a-InGaZnO4 model prepared by cooling at 270 K/ps, H on metal at an O vacancy holding two H (charge +2)
functional: r2SCAN meta-GGA
remark: such values missed their lab check, which had only other elements; a learned potential made the glass; some sites include a lasting rearrangement of the glass
mean abs(C_Q) for ²H over 8 sites: 0.071 MHz
lower end of the range of ²H C_Q magnitudes at 8 sites: 0.053 MHz
highest absolute value of C_Q(²H) across 8 sites: 0.086 MHz
1σ variation over 8 sites in the unsigned ²H NMR quadrupolar coupling C_Q: 0.011 MHz